First-principles data

Cs2 In1 Sb1 [P2_1/m], -1% uniaxial strain parallel to [010] by PBEsol => volume per atom 46.9 A^3/atom
Cd1 Mg1 Te2 [Amm2], +3% uniaxial strain parallel to [010] by PBEsol => volume per atom 34.1 A^3/atom